Calculated properties

We ran r2SCAN on ZrMoCN (P3m1) and found that its D(E) averaged from about 0.2 eV below to about 0.2 eV above EF is 0.672 states/eV per atom and its average Fermi velocity is 3.363 10⁵ m/s.

We ran GFN1-xTB (tight binding) on W3MoS8 (P-6m2) (-1.5% biaxial strain in the (0001) plane) and found that its mean atomic volume is 16.7 Å³/atom.